Simulation summary

Crystal & Symmetry & Case & Functional & Remark & Result \\
\hline
2H-aluminum nitride & - & +3.6% uniaxial strain along [11-20] & PET-OMat-S+D3(BJ) (machine-learned potential) & - & elastic strain energy 12.79 meV/atom; σ_uniaxial (tensile > 0) 10.67 GPa \\
TaInPCl & - & two-dimensional crystal, +3% biaxial strain in its plane & DFT (PBE) & - & elastic strain energy 17.10 meV/atom; mean normal membrane stress (tension positive) 3.627 N/m \\
Mg5In & P-62m, hexagonal & +1.6% biaxial strain in the (0001) plane & PET-MAD-S 1.6 (machine-learned potential) & - & elastic strain energy 2.321 meV/atom; ⟨σ_∥⟩ (tension positive) 1.054 GPa \\
Sn2Ge2SeTe3 & Pm, monoclinic & +1% biaxial strain in the (001) plane, other dimensions held & rev-vdW-DF2 & - & elastic strain energy 1.272 meV/atom; ⟨σ_∥⟩ (tension positive) 0.715 GPa \\
tungsten sulfoselenide & Cm, monoclinic & -2% biaxial strain in the (001) plane & PBE+D3(BJ) & - & elastic strain energy 12.97 meV/atom; ⟨σ_∥⟩ (tension positive) -5.633 GPa \\
L11 PtPd & R-3m & -3% biaxial strain in the (0001) plane, other dimensions held & EAM (force field) & - & elastic strain energy 56.71 meV/atom; ⟨σ_∥⟩ (tension positive) -22.15 GPa \\
ScInGa2O6 & Cm, monoclinic & -1% biaxial strain in the (001) plane & SevenNet-0+D3(BJ) (machine-learned potential) & - & elastic strain energy 1.372 meV/atom; ⟨σ_∥⟩ (tension positive) -1.806 GPa \\
Sn3SiGe4 & R3 & +2% biaxial strain in the (0001) plane & MACE-MPA-0 (machine-learned potential) & - & elastic strain energy 4.249 meV/atom; ⟨σ_∥⟩ (tension positive) 1.314 GPa \\
Ta2O5 & Cmmm & +2% biaxial strain in the (100) plane & PET-OMat-S+D3(BJ) (machine-learned potential) & - & elastic strain energy 15.93 meV/atom; ⟨σ_∥⟩ (tension positive) 8.818 GPa \\
CsSnClIBr & P4/mmm, tetragonal & +2.4% uniaxial strain along [100] & PET-OMAD-S (machine-learned potential) & - & elastic strain energy 2.947 meV/atom; σ_uniaxial (tensile > 0) 0.970 GPa \\
Ba3ZrTi2O9 & P4/mmm & +0.5% biaxial strain in the (001) plane & DFT (PBEsol) & - & elastic strain energy 0.602 meV/atom; ⟨σ_∥⟩ (tension positive) 1.729 GPa \\
Cr2Fe2C & P4/mmm, tetragonal & -1% uniaxial strain along [001] & DFT (PBE) & doubtful & elastic strain energy 2.038 meV/atom; σ_uniaxial (tensile > 0) -5.760 GPa \\
LuInGa2O6 & P-3m1, trigonal & -2% biaxial strain in the (0001) plane & PET-OMat-S (machine-learned potential) & - & elastic strain energy 7.922 meV/atom; ⟨σ_∥⟩ (tension positive) -5.480 GPa \\
In5GaN6 & Cm & +1.6% uniaxial strain along [001] & DFT-LDA & - & elastic strain energy 1.599 meV/atom; σ_uniaxial (tensile > 0) 2.476 GPa \\
WMo3S3Se5 & P3m1, trigonal & +1.5% shear strain between [0001] and [1-100] & GFN1-xTB (tight binding) & doubtful: it relaxed to a cell whose proportions differ from the given one's by over 8% & elastic strain energy 0.110 meV/atom; shear stress component 0.129 GPa \\
Ni2GeSi & Pmc21 & +1.2% biaxial strain in the (001) plane & MACE-MPA-0 (machine-learned potential) & - & elastic strain energy 2.059 meV/atom; ⟨σ_∥⟩ (tension positive) 2.113 GPa \\
ZrWMo2S8 & Pmm2 & -1% uniaxial strain along [100] & PBE+D3(BJ) & - & elastic strain energy 1.158 meV/atom; σ_uniaxial (tensile > 0) -1.965 GPa \\
CoFe & Cm & +2.4% uniaxial strain along [100] & MEAM (force field) & - & elastic strain energy 2.211 meV/atom; σ_uniaxial (tensile > 0) 2.401 GPa \\
ordered Cd0.5Hg0.5S & P-4m2, tetragonal & -2% uniaxial strain along [110] & DFT (PBEsol) & - & elastic strain energy 0.804 meV/atom; σ_uniaxial (tensile > 0) -0.488 GPa \\
In3Al2As2Sb3 & Imm2, orthorhombic & -0.75% biaxial strain in the (001) plane & DFT (PBE) & - & elastic strain energy 0.770 meV/atom; ⟨σ_∥⟩ (tension positive) -0.529 GPa \\
MgCd4Se5 & I-4m2 & +2% uniaxial strain along [110], other dimensions held & vdW-DF-cx & - & elastic strain energy 2.100 meV/atom; σ_uniaxial (tensile > 0) 1.181 GPa \\
Ba2PbGeF12 & C2/m & -1.5% uniaxial strain along [010] & PET-MAD-S 1.6 (machine-learned potential) & - & elastic strain energy 0.618 meV/atom; σ_uniaxial (tensile > 0) -0.903 GPa \\
LuLaIr6B4 & P6/mmm, hexagonal & +3% uniaxial strain along [0001], other dimensions held & DFT (PBE) & doubtful & elastic strain energy 13.04 meV/atom \\
Ba2HfZrO6 & P4/mmm & +1.5% uniaxial strain along [100] & DFT (PBE) & - & elastic strain energy 2.304 meV/atom; σ_uniaxial (tensile > 0) 3.439 GPa \\